We ran HSE06 + one-dimensional multiphonon theory on the Vac_O-Al_Ga complex in β-gallium sesquioxide (Ga site with 6 O neighbours at a mean 2.00 Å and O site with 3 Ga neighbours at a mean 1.87 Å, magnetic moment 1 μ_B at q = +1 and 0 μ_B at q = 0, metastable configuration at q = +1) (remark: one charge is never the lowest (negative U); the pair isn't bound at some charges; near or past the s-wave limit, so it only shows fast capture; such values missed their lab check badly, and real capture can be far faster) and found that its direct multiphonon-emission cross section for conduction-band electron capture at 450 K, q = +1 is 7.3e-14 cm².

When an isolated Ge adatom on the bare TiC(100) surface is calculated with transition-state theory on r2SCAN+rVV10 (remark: this method missed its lab check on barriers), the Γ_hop per path in the easiest direction at 25 °C is 6.9e+09 s⁻¹, the Γ_hop per path in the easiest direction at 100 °C is 2e+10 s⁻¹ and the Γ_hop per path in the easiest direction at 250 °C is 6.6e+10 s⁻¹.

We ran DD-PBE0 on HSE06 geometries on the Zr_Hf-Sc_Hf complex in ferroelectric orthorhombic hafnium(IV) oxide (charge 0, spin 1/2, about C1 symmetry, nucleus: Zr with 7 O at 2.02 to 2.29 Å, part of the defect, 3.73 Å from the atom with the most spin) (remark: the electron may be partly the host's own; the isotropic part lacks core polarization) and found that its b(⁹¹Zr) (axial hf coupling, A∥ = a + 2b) is -0.14 MHz.

When the gas-phase protolysis Ir(EtCp)(CO)2 + HCl → IrCl(CO)2 + EtCpH (EtCpH: 1-ethylcyclopentadiene) is calculated with PBE0-D3(BJ)//ωB97X-D3(BJ) (remark: the same calculation in ωB97M-V missed its lab check on activation energies; a lower saddle may exist), the enthalpic barrier at 298 K from infinitely separated reactants along the singlet reaction path is 106.7 kJ/mol.

When SnS-structured monolayer SiS (polar input structure, geometry optimized) is calculated with DFT-LDA (remark: not checked against measurements; another form is lower than the polar one), the lattice parameter in the armchair direction is 4.461 Å, the zigzag lattice constant is 3.301 Å, the thickness d (outermost atomic plane to outermost atomic plane) is 2.45 Å and the in-plane polar displacement of the cations along the armchair (AC) direction is 0.678 Å.

We ran DFT (PBEsol) on the band of the antisymmetric Ir-C stretch of CH bonded to two C and Ir (mixed with the skeletal bend at CH bonded to two C and Ir; rock of CH2 bonded to two C; the higher in wavenumber of 2 such; 2 modes per cell) at the reacting site after the step O-H* + Ir(EtCp)(cod) → O-Ir(cod)* + EtCpH (cod = 1,5-cyclooctadiene) on α-cristobalite SiO2(101) surface with 4.9 single silanol groups per nm² (supercell cross-section 1.6 nm²) (remark: another conformer than in r2SCAN+rVV10; the product may have lower forms) and found that its mean length of the bonds involved in the stretch is 2.066 Å.

We ran r2SCAN+rVV10 on polar orthorhombic (Pca21) Hf0.5Zr0.5O2 with Se on 1.56% of the anion sites (stress-free, one quasi-random Hf16Zr16O63Se cell, uniform polarization reversal with oxygen crossing the cation planes, through Pbcm) (remark: this method missed its lab check; real films switch at far lower fields) and found that its homogeneous-switching coercive field from the path's steepest slope, forward is 13.3 MV/cm and its homogeneous-switching coercive field from the path's steepest slope, backward is 13.9 MV/cm.

When the Mg_Hf-C_O complex in ordered Hf0.5Zr0.5O2 (space group Pc, no. 7) (polar orthorhombic phase, Hf and Zr in alternate (001) planes, charge -1, spin 1/2, on the O site with 2 Hf and 1 Zr at a mean 2.11 Å, about C1 symmetry, nucleus: Hf with 6 O at 2.10 to 2.38 Å and 1 C at 2.21 Å, 2.21 Å from the atom with the most spin) is calculated with DD-PBE0 on HSE06 geometries (remark: the isotropic part lacks core polarization), the isotropic hyperfine coupling constant of ¹⁷⁷Hf is 102 MHz and the axial part (A∥ − A_iso)/2 of the ¹⁷⁷Hf hyperfine tensor is 8.35 MHz.

When the reaction Si-H* + Ga(NMe2)3 → Si-Ga(NMe2)2* + HNMe2 (ligand exchange on a hydrogen-ended surface) on Si(100)-(2×1), with one H on each dimer atom (1.18 nm² cell) is calculated with r2SCAN+rVV10 (remark: not checked against measurements), the ΔE_ads of the pre-reaction complex (negative when bound) is -0.68 eV, the final-state energy with the by-product desorbed, referenced to the isolated reactants is -0.74 eV, the energy of the adsorbed products relative to the separated reactants, prior to desorption is -1.72 eV and the E_des of the gas-phase product is 0.97 eV.

We ran HSE06 ΔSCF on r2SCAN geometries on an O atom (neighbours Ga at 1.86 Å (which has 5 O), Zn at 1.97 Å (4 O), Zn at 1.99 Å (4 O), Zn at 2.28 Å (3 O); 2.77 Å from the defect) at interstitial H (charge -1; as H on metal; nearest metals Zn at 1.6 Å, Ga at 2.9 Å, Zn at 3.0 Å, Zn at 3.2 Å and Ga at 3.4 Å) in amorphous Ga-Zn oxide (Ga:Zn = 1:2) (remark: not checked against measurements; a learned potential made the glass; usually not the lowest form at this charge; without the cell's charged background, about 0.2 eV higher per unit of positive charge) and found that its O 1s XPS binding energy shift vs. the mean over O atoms in the defect-free film is -0.23 eV.

When indium monoarsenide (InAs) (space group F-43m, no. 216) (under uniaxial compression along [111], all other stress components relaxed) is calculated with r2SCAN meta-GGA, the compressive load per unit instantaneous area at 0.8% axial shortening is 0.74 GPa, the compressive load per unit instantaneous area at 2% axial shortening is 1.92 GPa, the compressive load per unit instantaneous area at 4% axial shortening is 3.79 GPa, the compressive load per unit instantaneous area at 6% axial shortening is 5.57 GPa, the compressive load per unit instantaneous area at 8% axial shortening is 7.33 GPa and the compressive load per unit instantaneous area at 10% axial shortening is 8.93 GPa.

When the Vac_P-Be_In complex in indium monophosphide (InP) (defect charge +2, point group C3v) is calculated with HSE06 at r2SCAN's lattice (remark: the defect has a further local mode, which wasn't calculated; further local modes may be missing), the average Be–P bond length (3 bonds of the defect Be, 64-site supercell, single k-point) is 2.169 Å.

When Si on La's site next to a vacancy of O in hexagonal La2O3 (space group P-3m1) (charge 0, spin 1/2, on the O site with 4 La at a mean 2.39 Å, about Cs symmetry, nucleus: O with 1 Si at 1.71 Å and 3 La at 2.57 to 2.68 Å, 4.36 Å from the atom with the most spin, mean of 2 alike) is calculated with r2SCAN on HSE06 geometries (remark: this charge is never the stable one), the electric quadrupole interaction constant eQV_zz/h of O-17 is -2.84 MHz and the integrated spin magnetization in the atom's Voronoi volume is 0.003 electrons.

When the aqueous cleavage of the Si-O bond of Si-OH at a corner of the cube Si8O12, whose other corners bear H (a cluster model of SiO2) by water (associative reaction in pure water with 3 more waters included explicitly) is calculated with LC-ωPBE-D3(BJ)/SMD//B3LYP-D4 (remark: this method missed its lab check), the Gibbs free energy of the product complex relative to the separated reactants at 25 °C is 16.8 kJ/mol.

When the reaction SiH2I2* → SiH2I* + I* on Si-terminated TaSi2(10-12) precovered with 7.9 CH3 per nm² (cell cross-section 1.53 nm^2) is calculated with RPBE//rev-vdW-DF2 (remark: the layer has a lower arrangement that the search missed; the surface itself rearranges; a lower path, on which other bonds change too, may exist; the barrier may be too low, as DFT didn't follow the whole path), the transition-state energy relative to the gas-phase reactant is 2.94 eV.

We ran HSE06 on r2SCAN geometries on an In atom (bonded to 5 O; to 6 O without the defect; 2.27 Å from the defect) at an O vacancy (charge 0; the missing O was bonded to 4 In; nearest metals In at 1.9 Å, In at 2.2 Å, In at 2.3 Å, In at 2.7 Å and In at 3.9 Å) in amorphous InGaZnO_x (In/Ga/Zn molar ratio 4/1/1) (remark: such values missed their lab check, which had only other elements; a learned potential made the glass) and found that its ¹¹⁵In NMR quadrupolar coupling parameter C_Q is 356 MHz.

When an intermediate of the gas-phase ligand exchange Ti(N(CH3)2)2Cl2 + BH3 → TiH(N(CH3)2)Cl2 + BH2N(CH3)2 (singlet state, after bond formation but before bond cleavage) is calculated with ωB97M-V//ωB97X-D3(BJ) (remark: not checked against measurements), the enthalpy change from the free reactants at 298 K is -162.8 kJ/mol.

When Sb_Mg in ordered Mg0.75Cd0.25Te (space group P-43m, no. 215) (ordered alloy, chemical potentials referenced to the elemental phases) is calculated with r2SCAN+rVV10 with HSE06 band edges (remark: not checked against measurements), the ΔHf (EF = E_VBM + Eg/2) is 3.18 eV and the lowest-formation-energy charge state at midgap is 1 e.

When a C atom (in C8H25N4Ti, which has no bond to the surface; bonded to 3 H and N; one of 8 alike) of reacted Ti(NMe2)4 (turned into C8H25N4Ti (with H from the slab, with no bond to the surface)) on H-covered Ru(0001) (θ = 1 ML, fcc sites) (areal coverage of 0.99 per square nanometer) is calculated with PBEsol ΔSCF on r2SCAN+rVV10 geometries (remark: not checked against measurements; other products may be lower; the hole is probably overscreened in this small cell; a charge-transfer final state, so the main line may lie higher), the core-level C 1s binding-energy shift (relative to C bonded to 3 H and N in gaseous Ti(NMe2)4, a mean over 8 such atoms, after adding the adsorbate-free surface's work function) is 0.89 eV.

When the reaction Si-O + HBr → Si-Br + H-O of one molecule with one Si-O bond in amorphous La2Si2O7 (at one 1.68 Å bond picked for a low transition state, with the attacked Si bonded to 4 O, and the leaving O to 2 Si and 1 La at angles of 115° and 122° to the bond) is calculated with r2SCAN+rVV10 (remark: this method missed its lab check on reaction energies; a learned potential made the glass; other bonds change too; the search is unsure in glasses with a metal; the molecule splits at another bond first), the energy of the product minus that of the free molecule plus the empty glass is 0.72 eV.

We ran rev-vdW-DF2 on SiH2I2 on the Si-terminated tetragonal WSi2(112) surface at an initial Br coverage of 6.4 atoms/nm² (cell cross-section 1.24 nm^2) (remark: the surface itself rearranges; the layer has a lower arrangement that the search missed) and found that its net atoms-in-molecules (AIM) charge of the adsorbate is 0.02 e, its ΔWF on adsorption is 0.10 eV and its harmonic ν_max of the adsorbate is 2203 cm^-1.

When gaseous Ga(NEt2)3 (name: tris(diethylamido)gallium) is calculated with binary-encounter-Bethe (BEB) theory on G0W0 levels//ωB97X-D3(BJ) (remark: not checked against measurements), the electron energy at the ionization cross section maximum is 74 eV.

When the Ti_Al-C_N complex in aluminium nitride (AlN) (charge +1, spin 1/2, about C3v symmetry, nucleus: Ti with 3 N at 1.92 Å and 1 C at 1.97 Å, part of the defect, 1.97 Å from the atom with the most spin) is calculated with HSE06 hybrid DFT (remark: transition-metal guests' couplings missed their lab check; much of the isotropic part may be the PAW potential's error; the orbital term is left out, and may be large), the ⁴⁷Ti principal hyperfine coupling constant (smallest in magnitude) is -88.0 MHz, the principal value of A(⁴⁷Ti) with the second-largest magnitude is -88.0 MHz, the ⁴⁷Ti principal hyperfine coupling constant (largest in magnitude) is -112 MHz and the core spin-polarisation contribution to the ⁴⁷Ti Fermi contact term is 9.06 MHz.

We ran harmonic transition-state theory on r2SCAN+rVV10//rev-vdW-DF2 on the reaction Mo((CH3)3CN)2(N(CH3)2)2* → Mo((CH3)3CN)2(CH3NCH2)(N(CH3)2)* + H* on Mo(321) precovered with 1.8 (CH3)3CN per nm² (cell cross-section 1.67 nm^2) (remark: the same calculation in rev-vdW-DF2 missed its lab check on clean surfaces' barriers; may be too fast, as any rise to the separated fragments isn't counted) and found that its log10 γ (reaction probability per gas-phase collision with the surface, no blocking by the layer, 300 °C) is 0.0.

We ran ωB97M-V/SMD//B3LYP-D4 on the reaction of HF with SiF3–OSiH3 (model compound for SiO2) that cleaves the Si–O linkage in aqueous solution (with 6 extra explicit water molecules and 1 M etchant, via an associative route) (remark: this method missed its lab check; the change with temperature is unreliable; rough, as its top isn't a saddle) and found that its activation free energy at 80 °C (largest rise from the reactants or any earlier minimum) is 42.1 kJ/mol and its log₁₀(k_TST/s⁻¹) per bond (80 °C, [etchant] = 1 M) is 6.6.

When the gas-phase ion-pair formation e⁻ + SbMe2Ph → SbMePh⁺ + CH3⁻ + e⁻ is calculated with CCSD(T)//ωB97X-D3(BJ) (remark: not checked against measurements), the thermochemical threshold at 0 K is 9.47 eV.

We ran PBEsol on rescaled r2SCAN geometries on a free-standing 2.96 nm thick (101) film of Al3Hf (space group I4/mmm) (D022 structure, 33 atomic layers, both faces Al-terminated and cut 0.90 Å above the next Al layer) (remark: this method missed its lab check on elements' work functions; partly reconstructed from the ideal cut) and found that its Φ is 4.16 eV.

When the P_C-Ga_Si complex in 4H-carborundum (4H polytype, charge 0, Cs symmetry, local vibrational mode: the only one, in a phonon gap) is calculated with RPBE at r2SCAN's lattice (remark: its lab check passed, but had no case like this), the harm. freq. is 633 cm^-1.

We ran r2SCAN+rVV10 on orthorhombic antipolar HfO2 (space group No. 61, Pbca) containing lanthanum on 6.25% of its cation sites and charge-balancing oxygen vacancies on 1.56% of its O sites (lattice-matched to the polar phase's (111) plane under +1% biaxial strain, own minimum-energy orientation, cation disorder from a single Hf30La2O63 SQS) and found that its average effective coordination number of La is 6.6, its mean bond length around La is 2.398 Å, its average effective coordination number of Hf is 6.7, its mean bond length around Hf is 2.139 Å, its average effective coordination number of O is 3.4 and its mean bond length around O is 2.143 Å.

We ran r2SCAN meta-GGA on Mn substituting for Ni at the (101) twin boundary in MnP-type NiSi (0.99 solute atoms per nm²) (remark: a lower structure may exist; the solute's site lies off the boundary plane) and found that its nearest-neighbour Mn–Si spacing (minimum) is 2.39 Å, its nearest-neighbour Mn–Ni spacing (minimum) is 2.56 Å, its Mn solute Bader net charge is 0.66 e, its normal expansion relative to the clean grain boundary is 0.09 Å and its local magnetic moment on the Mn solute is 3.43 μ_B.

When Be_Ti in titanium disilicide (TiSi2) (space group Cmcm, no. 63) (rich limits from the elemental reference phases or the onset of spontaneous vacancy formation, neglecting secondary compound phases) is calculated with optB86b-vdW on r2SCAN geometries (remark: not checked against measurements), the solution energy of Be under Ti-rich conditions, relative to bulk Be is 3.75 eV and the solution energy of Be under Si-rich conditions, relative to bulk Be is 2.05 eV.

When gaseous WCl5(OSiMe3)⁺ (doublet, cation of: pentachloro(trimethylsiloxo)tungsten) is calculated with ωB97X-D3(BJ) (remark: the ion is at best metastable), the zero-point energy is 3.356 eV.